When tetragonal ordered Ba0.5Ca0.5TiO3 [P4mm] is calculated with MS2 (remark: doubtful), the average electron effective mass is 0.75 m₀.
We ran r²SCAN+D3(BJ) on Al4Se3S [P3m1] (on the lattice of Ga4Se3S) and found that its average electron effective mass is 0.57 m₀.
We ran GFN1-xTB (tight binding) on monoclinic ordered MoSe1.75Te0.25 [Pm] (+4.5% equibiaxial strain in (001)) (remark: doubtful: it relaxed to a cell whose proportions differ from the given one's by over 8%) and found that its average electron effective mass is 0.95 m₀.
We ran PBEsol on InGa2Al3P6 [Cm] (+0.8% uniaxial strain along [001]) and found that its average electron effective mass is 0.34 m₀.
When tetragonal ordered Sn0.5Si0.5Se2 [I-4] is calculated with GLLB-SC (remark: doubtful), the average electron effective mass is 0.86 m₀.
We ran LDA on TiO2(B) [C2/m] (+3% equibiaxial strain in (001)) (remark: doubtful) and found that its average electron effective mass is 2.78 m₀. When unstrained TiO2 (anatase, I41/amd) is measured, the electron mass is 1 m_e (single crystal).
We ran PBEsol on trigonal GeTiO4 [P312] and found that its average electron effective mass is 1.82 m₀.
When MgO [Fm-3m] (+2.4% biaxial strain in the (001) plane, other dimensions held) is calculated with PBE, the average electron effective mass is 0.33 m₀.
When monoclinic VNb2TaO10 [Pm] (at 4.5 GPa) is calculated with PBE+U, the average electron effective mass is 1.08 m₀.
When monoclinic WSnO5 [Pm] (+0.75% equibiaxial strain in (001)) is calculated with PBEsol (remark: doubtful: the gap is so narrow that the bands may be inverted), the average electron effective mass is 0.45 m₀.
When monoclinic Li2GeS3 [Cc] is calculated with LDA, the average electron effective mass is 0.99 m₀.
When tetragonal ordered PbHf0.5Ti0.5O3 [P4mm] is calculated with r2SCAN (remark: doubtful), the average electron effective mass is 1.08 m₀.
We ran PBEsol+D3 on wurtzite-derived ZnSiN2 (+1% equibiaxial strain in (001)) and found that its average electron effective mass is 0.32 m₀.
We ran r²SCAN+D3(BJ) on monoclinic ordered Sn0.25Ge0.5Si0.25O2 [C2/m] (+1.5% equibiaxial strain in (001)) and found that its average electron effective mass is 0.28 m₀.
We ran r²SCAN+rVV10 on monoclinic CdCaSi2O6 [C2/c] and found that its average electron effective mass is 0.43 m₀.
We ran LDA on rhombohedral TiLa2PbO6 [R32] (at 6 GPa) (remark: doubtful) and found that its average electron effective mass is 2.95 m₀.
We ran rSCAN on trigonal ordered In0.25Al0.75P [P3m1] and found that its average electron effective mass is 0.38 m₀.
We ran AM05 on monoclinic AlGa2Sc3N6 [Cm] and found that its average electron effective mass is 0.33 m₀.
When orthorhombic ordered W0.25Mo0.75Se2 [Pmm2] is calculated with optB88-vdW (remark: doubtful), the average electron effective mass is 0.87 m₀.
When GeC5 [P3m1] (+2.4% biaxial strain in the (0001) plane) is calculated with PBEsol, the average electron effective mass is 0.44 m₀.
When ZnO [P42/mnm] (+1% biaxial strain in the (001) plane) is calculated with vdW-DF-cx, the average electron effective mass is 0.17 m₀. When unstrained ZnO (P63mc) is measured, the electron mass is 0.27 m_e (mean value).
When orthorhombic ordered Mg0.25Cd0.25Zn0.5O [Amm2] (+1.2% equibiaxial strain in (001)) is calculated with PBE, the average electron effective mass is 0.18 m₀.
We ran PBE on cubic Cs3Sb [Fm-3m] (at 1.5 GPa) and found that its average electron effective mass is 0.36 m₀.
When triclinic InAlSiGeO7 [P1] is calculated with PBE, the average electron effective mass is 0.35 m₀.
When a sheet of Hf2ZrS2Se4 (+1.5% uniaxial strain in its plane, at right angles to a shortest lattice vector) is calculated with PBEsol (remark: doubtful), the average electron effective mass is 0.36 m₀.
When trigonal ZnCdMgO3 [P3m1] (+1.5% axial strain in the [1-100] direction) is calculated with PBE, the average electron effective mass is 0.19 m₀.
When trigonal Mg2Ba2Li2O5 [P-3m1] is calculated with PBE, the average electron effective mass is 0.68 m₀.
We ran PBEsol on Ba4AlGa3Si4H4 [P3m1] and found that its average electron effective mass is 0.30 m₀.
We ran r²SCAN+D4 on monoclinic Ga4Hg11P4Cl16 [C2/m] (+1% axial strain in the [001] direction) and found that its average electron effective mass is 0.63 m₀.
We ran PBE on a free-standing 2D crystal of MoO3 and found that its average electron effective mass is 0.68 m₀.
We ran GFN1-xTB (tight binding) on rhombohedral ordered Ge0.3Si0.7 [R3m] (biaxially strained by +1.6% in the (010) plane, cell otherwise fixed) (remark: doubtful) and found that its average electron effective mass is 0.36 m₀.
When In2GaP3 [Cc] is calculated with LDA, the average electron effective mass is 0.07 m₀.